Simulation summary

## stepped Rh(100) surface with a single Pt adatom at a close-packed step
transition-state theory on RPBE with PBEsol's prefactor results
remark: the same calculation in r2SCAN+rVV10 missed its lab check on barriers; the prefactor is assumed, and may be tenfold off
step-edge exchange rate per path for adatom descent at 25 °C: 1.3e-07 s⁻¹
step-edge exchange rate per path for adatom descent at 100 °C: 0.00096 s⁻¹
step-edge exchange rate per path for adatom descent at 250 °C: 24 s⁻¹
step-edge exchange rate per path for adatom descent at 400 °C: 6700 s⁻¹

## stepped V(110) surface with a single Ni adatom at a close-packed step
transition-state theory on RPBE with PBEsol's prefactor results
remark: the same calculation in r2SCAN+rVV10 missed its lab check on barriers; the adatom is metastable, as it's lower once it enters or rearranges the surface; the prefactor is assumed, and may be tenfold off
step-edge exchange rate per path for adatom descent at 25 °C: 290000 s⁻¹
step-edge exchange rate per path for adatom descent at 100 °C: 6.9e+06 s⁻¹
step-edge exchange rate per path for adatom descent at 250 °C: 2.6e+08 s⁻¹
step-edge exchange rate per path for adatom descent at 400 °C: 1.9e+09 s⁻¹